According to PBEsol (partly with r2SCAN force constants) + T-matrix and Boltzmann transport, tantalum at the carbon position (Ta_C) in 3C-SiC (F-43m, cubic) (defect charge +1, Ta in a relaxed off-site position, scattering by free carriers excluded, 1e20 defects per cm³) (remark: the same calculation in r2SCAN missed its lab check on dopants that give free carriers; may not be converged in the phonon mesh; from a small supercell, whose images affect the defect strongly) has a LTC at 300 K with the defect modelled solely by its mass difference ΔM of 157 W/m·K.
According to r2SCAN-D4/SMD//B3LYP-D4, the reaction of InF2(H2O)–OIn(OH)2(H2O) (model compound for In2O3) with HF and the H3O⁺ ion that cleaves the In–O linkage in water (explicit solvation by 3 extra waters, 1 molar etchant in preassociated form, bond from metal to entering group formed first) (remark: this method missed its lab check; includes the metal's uptake of water; the metal may hold too few waters; forms with a further bridge, which can be much lower, were left out) has a G_rel of the reactant complex (RC) at 25 °C, with the infinitely separated reactants set to zero of -146.9 kJ/mol, a Gibbs free energy of the first transition state (In-F bond formation) relative to the separated reactants at 25 °C of -116.9 kJ/mol, a Gibbs free energy of the intermediate (bond intact, new non-water ligand on the metal) relative to the separated reactants at 25 °C of -159.2 kJ/mol and a ΔGPC relative to isolated reactants (T = 25 °C) of -97.4 kJ/mol.
According to ωB97M-V//ωB97X-D3(BJ), the gas-phase DEA reaction CBr2I2 + e⁻ → CBr2I⁻ + I (remark: not checked against measurements) has a thermochemical threshold at 0 K of -0.73 eV.
According to r²SCAN, Ag impurity in the Σ17 (410)/[001] symmetrical tilt grain boundary of fcc Cu (A = 0.79 nm² per solute) (remark: only its sign was checked against measurements) has a change in Griffith work of interfacial separation per solute atom (Rice-Wang, negative if embrittling), solute at the energetically preferred site on either fracture surface of 0.01 eV and a change in work of separation per area, solute in the most favourable surface site on either side of the fracture of 0.00 J/m^2.